DFT results

MgCd2As2 [I41/acd], temperature: 300 by r²SCAN+rVV10 -> lattice contribution to the c-axis thermal conductivity at 300 K from Boltzmann transport theory at the r2SCAN level 0.70 W/m·K
Rb4Re2O9 [P21] by r²SCAN0 -> calculated E_g^dir 5.05 eV, crystal density 4.73 g/cm^3, energy relative to competing phases 33 meV per atom
Cs12Cu5V6O24 [P-1] by r²SCAN+U (remark: the magnetic order is undecided) -> largest local moment 0.70 Bohr magnetons, magnetisation μ_0M 0.01 T, ferromagnetic stabilization energy relative to the lowest competing magnetic order 0.0 meV per magnetic atom
Li2MgNb4O8 [P2/m] by DFT (r2SCAN) -> crystal density 5.76 g/cm^3, energy relative to competing phases 30 meV per atom, E_coh 6.20 eV/atom
BiGaO4 [Cmmm], (331) surface by DFT (r2SCAN) -> work function 6.2 eV
AgAu3Si4P4 [P63mc] by r²SCAN with the gap of HSE06, with independent particles -> Im(ñ) of the film at 248 nm 2.90, n_film(248 nm) 3.23
CsNi3ScHf2Te6 [P31m], temperature: 300 by hybrid DFT (HSE06) -> lattice contribution to the thermal conductivity at 300 K, maximum over all directions (Boltzmann transport, HSE06) 1.93 W/m·K, mean lattice contribution to the thermal conductivity at 300 K with all elements monoisotopic (Boltzmann equation, HSE06) 1.36 W/m·K, relative contribution of four-phonon processes to the scattering of heat-carrying modes at 300 K, from the Boltzmann transport equation with HSE06 10.0 %, MFP below which phonons contribute 50% of κ_lat at 300 K (HSE06, BTE) 18.9 nm, phonon thermal conductivity along a at 300 K from the BTE with HSE06 force constants 1.93 W/m·K, κ_ph,b (300 K, HSE06 BTE) 1.93 W/m·K
SrCdO2 [Pmmn] by DFT (r2SCAN) -> net magnetization 0.0 μB per atom
Sr2LaO3 [P-3m1] by DFT (r2SCAN) -> optical transmission window width above the lowest-energy plasmon 1.17 eV, photon-energy span of the hyperbolic band 0.67 eV, CIE 1976 a,b chroma 57, L* 54, a* (CIE 1976 L*a*b*) 26, colour coordinate b* 50
CoTi4I3 [Amm2], wavelength: 555, thickness: 200 by DFT (r2SCAN) -> lowest plasma energy E_p over electric-field directions 0.00 eV, median-to-maximum ratio of the plasma frequencies along the three principal axes 0.85, optical reflectance for 555 nm light 29 %, LSPR quality factor −ε′/ε″ (λ = 555 nm) 0.00, L* 61, a* (CIE 1976 L*a*b*) 2
Ni2Te [P63/mmc] by DFT (r2SCAN) -> heat of formation 0.1 eV/atom
GeW24O50 [P3], temperature: 300, grain: 50 by Boltzmann equation in PET-MAD, on a structure that the potential relaxed and DFT didn't -> average lattice thermal conductivity at 300 K for a grain size of 50 nm (BTE, machine-learning potential) 3.95 W/m·K
Y3Se4 [Pm-3m] by r²SCAN+rVV10 -> shear modulus μ 44 GPa, Young's modulus 111 GPa
BiC2H2TeCl [P3] by hybrid DFT (HSE06) -> calculated E_g^dir 0.46 eV
Ba3Ti3H2O7 [P4/mmm], double counting: fixed, bands: r2scan, kelvin: 600 by r²SCAN+DMFT at 600 K with a fixed double counting -> change in resistivity ρ on lowering the assumed scattering rate from Γ to Γ/10 60 %
Ga6W8Mo3Te5Se6S17 [P3] by hybrid DFT (HSE06) -> calculated E_g^dir 0.95 eV
MnFeNi6 [P4/mmm] by phonons alone in PBEsol, with the spins held in order, at 300 K -> electron-phonon resistivity ρ_e-ph at T = 300 K 3.04 uOhm cm, phonon-limited electron mean free path at 300 K 45.0 nm
CaSc4O6 [Cmcm] by DFT (r2SCAN) -> 633 nm reflectivity contrast between light polarizations 11 points, average interband ε_2 from 800 to 2500 nm 8.2, average C_abs/V of a small sphere in water (λ = 700–1350 nm) 22.8 μm² per μm³, average C_abs/V of a small sphere in water (λ = 400–700 nm) 26.8 μm² per μm³
Mg3V2O7(OH)2 [P-3m1] by r²SCAN+U -> average volume per atom 14 Å3/atom
Ca3Al2Ge3O12 [I41/acd] by G0W0 with spin-orbit coupling -> calculated E_gap 6.5 eV [experimental value: Ca3Al2Ge3O12 (garnet, Ia-3d): optical gap 6.0 eV (approximate, absorption edge near 210 nm, diffuse reflectance)]
Rb3KBa4Ti4Nb4O24 [R3m] by DFT (r2SCAN) -> ε_s 33
A15 W3Si, (210) surface by DFT (r2SCAN) -> surface energy 2.9 J/m²
Ca3BSb [Pm-3m], (210) surface by DFT (r2SCAN) -> surface energy 0.7 J/m²
ordered Cd0.5Zn0.5O [P3m1], (11-20) surface by DFT (r2SCAN) -> surface energy 0.9 J/m²